{"compound": "Ce2O6Th", "space_group": "No. 71", "method": "r²SCAN", "nearest neighbours (Ce–O) [Å]": 2.35, "nearest neighbours (Th–O) [Å]": 2.40}
{"compound": "GaI4LiTl2", "space_group": "No. 10", "method": "r2SCAN+rVV10", "nearest neighbours (Li–I) [Å]": 3.09, "nearest neighbours (Ga–I) [Å]": 3.22, "nearest neighbours (Tl–I) [Å]": 3.41}
{"compound": "CsK2TeCl", "space_group": "Cmcm", "method": "r2SCAN+rVV10", "nearest neighbours (K–Cl) [Å]": 2.98, "nearest neighbours (K–Te) [Å]": 3.43, "nearest neighbours (Cs–Cl) [Å]": 3.70}
{"compound": "Ba2MoO6Sr", "space_group": "No. 87", "method": "r²SCAN", "nearest neighbours (Mo–O) [Å]": 1.92, "nearest neighbours (Sr–O) [Å]": 2.42, "nearest neighbours (Ba–O) [Å]": 2.75}
{"compound": "MoRhPt", "space_group": "Imm2", "method": "r²SCAN", "nearest neighbours (Mo–Rh) [Å]": 2.71, "nearest neighbours (Rh–Pt) [Å]": 2.72}
{"compound": "V2GaAl2", "space_group": "C2/c", "method": "r²SCAN", "nearest neighbours (V–V) [Å]": 2.56, "nearest neighbours (V–Ga) [Å]": 2.65, "nearest neighbours (V–Al) [Å]": 2.68}
{"compound": "Ti4Fe5Ga", "space_group": "P4/mmm", "method": "r²SCAN", "nearest neighbours (Ti–Fe) [Å]": 2.50, "nearest neighbours (Fe–Ga) [Å]": 2.52}
{"compound": "CaCuP2O7", "space_group": "P-1", "method": "r²SCAN", "nearest neighbours (P–O) [Å]": 1.50, "nearest neighbours (Cu–O) [Å]": 1.95, "nearest neighbours (Ca–O) [Å]": 2.25}